DFT results

[scalar-relativistic MP2] free pair of neutral potassium and chromium atoms, lowest-energy state found, with respect to the isolated atoms (remark: not checked against measurements): E_int at R = 1.1 Å = 49.98 eV, E_int at R = 1.2 Å = 33.52 eV, E_int at R = 1.3 Å = 23.12 eV, E_int at R = 1.4 Å = 16.13 eV, E_int at R = 1.5 Å = 11.26 eV, E_int at R = 1.6 Å = 7.984 eV
[PBEsol on r2SCAN+rVV10 geometries] TiO2 in the rutile structure with Y on 2 of the Ti sites and 1 O site left vacant in 16 formula units, lowest-energy configuration found, relaxed to zero stress, space group P1, parent rutile axes with a ≤ b (remark: not checked against measurements; the rutile cell is partly reconstructed; the rutile cell can't hold a distortion that may lower it): average BEC of O along a = -2.81 e, average Born effective charge of O along the b axis = -2.79 e, average Born effective charge of O along the c axis = -3.31 e
[HSE06 hybrid DFT] InGaZnO4 [P2/m], Ag_Ga, Ga and Zn ordered in rows, charge +1, spin 1/2, about Cs symmetry, nucleus: Zn with 4 O at 1.95 to 1.99 Å, 1.99 Å from the atom with the most spin, mean of 2 alike: zinc-67 nuclear quadrupole coupling constant (NQCC) = 10.9 MHz, ηQ = 0.88, integrated spin magnetization in the atom's Voronoi volume = 0.011 electrons, s-projected spin magnetization within the atom's PAW sphere = -0.003 electrons, PAW-sphere p spin population of the atom = -0.003 electrons, integrated d spin density inside the atomic PAW sphere = 0.017 electrons
[rev-vdW-DF2//r2SCAN+rVV10] N2 adsorbed on the fluorinated m-HfO2(-111) surface with a surface F density of 18.3 nm⁻², molecular adsorbate, areal density 0.76 nm⁻² (remark: not checked against measurements; the surface is metastable, as it has a lower form): adsorption energy, defined as E(adsorbate/surface) − E(surface) − E(free adsorbate) = -0.13 eV
[PBEsol + Landauer transport] substitutional Si (on Ti) at the (101) twin interface in Strukturbericht C54 TiSi2, 1.24 at./nm² of solute, a < b < c (remark: the same calculation in r2SCAN missed its lab check on pure metals' clean boundaries; may not be converged): increase in resistance-area product over the clean boundary = 0.309 fΩ m², RA product = 1.28 fΩ m², mean electron reflection probability = 45.1 %, Landauer conductance per unit area = 0.3527 ×10¹⁵ S/m²
[ωB97X-D3(BJ)] gaseous C2F6⁻, doublet, much stretched, anion of: hexafluoroethane (remark: the ion is at best metastable): minimum Hirshfeld spin population on any C atom = 0.07, highest C Hirshfeld spin population = 0.51
[ωB97M-V//r2SCAN+rVV10] SiMe2Cl2 adsorbed on α-cristobalite SiO2(101) with 4.9 single silanols per nm², coverage 0.61 per nm², intact (remark: the same calculation in r2SCAN+rVV10 missed its lab check): adsorption energy, defined as E(adsorbate/surface) − E(surface) − E(free adsorbate) = -0.55 eV
[r2SCAN ΔSCF on r2SCAN+rVV10 geometries] bare RuAl(110), surface Ru atom (bonded to 6 Al and 4 Ru, and to Cl and Al of the adsorbate; 0.1 Å above the adsorbate-free surface's top heavy atom; one of 2 alike) beside intact adsorbed AlCl3, coverage 1.00 per nm² (remark: its lab check passed, but had no case like this; its calibration, in a metal, may not carry over; at best metastable, as a reacted form is lower): Ru 3d5/2 XPS peak position on a Fermi-referenced binding-energy scale calibrated with one measured line = 278.81 eV